{"compound": "RbCaBrI2", "space_group": "P21/m", "system": "S-on-Br substitution, substitution level 1/6", "method": "HSE06", "computed largest energy gap near the Fermi level [eV]": 2.643, "computed energy separation between the highest filled and lowest empty states [eV]": 1.887, "M_tot per cell [Bohr magnetons]": 1}
{"compound": "Fe2CoGa", "space_group": "P4/mmm", "system": "Sn substituting for Ga, 1 in 8", "method": "r2SCAN", "DOS within ~0.4 eV of EF [states/eV per atom]": 0.522, "spin polarization near the Fermi level [%]": -32.06, "M_tot per cell [Bohr magnetons]": 55.91, "highest spin magnetic moment among all atomic sites [Bohr magnetons]": 2.828}
{"compound": "La3NdS4F4", "space_group": "I4mm", "method": "HSE12s", "remark": "doubtful: it includes the strain energy of another functional's geometry", "ΔE_mix vs. P4/nmm NdSF and P4/nmm LaSF [meV/atom]": 3.288}
{"compound": "ordered Cd0.6Zn0.4S0.4Te0.6", "space_group": "Imm2", "method": "HISS", "computed band gap Eg [eV]": 1.9}